Ag at the bcc Mo Σ9 (114)[1-10] symmetric tilt GB, one impurity atom per 0.84 nm² by r²SCAN (remark: not checked against measurements) → surface binding energy of the solute relative to a substitutional site in bulk Mo, negative for binding, for the site inherited from the cleaved boundary -2.28 eV